Computed values

We ran r2SCAN on HSE06 geometries on the Nb–O complex (Nb_{Hf}–O_{i}) in monoclinic hafnium(IV) oxide [P21/c, no. 14] (charge -2, spin 1/2, about C1 symmetry, nucleus: O with 3 Hf at 2.14 to 2.21 Å and 1 Nb at 2.32 Å, 2.32 Å from the atom with the most spin) (remark: in a test radical the isotropic part was over 25% off the all-electron value) and found that its ¹⁷O A_iso is -3.85 MHz and its ¹⁷O anisotropic HFCC A_aniso (A∥ = A_iso + 2A_aniso) is -2.31 MHz.
When a Cr-on-Al substitution in α-aluminum(III) oxide [R-3c, no. 167] (charge +2, spin 1/2, about C1 symmetry, nucleus: O with 3 Al at 1.88 to 2.02 Å and 1 Cr at 1.94 Å, 1.94 Å from the atom with the most spin) is calculated with r2SCAN on HSE06 geometries (remark: in a test radical the isotropic part was over 25% off the all-electron value), the ¹⁷O A_iso is 0.32 MHz and the ¹⁷O anisotropic HFCC A_aniso (A∥ = A_iso + 2A_aniso) is 2.49 MHz.
When Nb on Zr's site next to interstitial H in monoclinic ZrO2 [P21/c] (charge -1, spin 1/2, about C1 symmetry, nucleus: O with 2 Zr at 2.02 to 2.10 Å, 1 Nb at 2.10 Å and 1 H at 2.13 Å, 2.1 Å from the atom with the most spin) is calculated with PBEsol on HSE06 geometries, the ¹⁷O A_iso is 2.80 MHz, the ¹⁷O anisotropic HFCC A_aniso (A∥ = A_iso + 2A_aniso) is -3.10 MHz, the e²qQ/h for ¹⁷O is -1.87 MHz and the net unpaired spin inside the atomic Voronoi polyhedron is 0.033 electrons.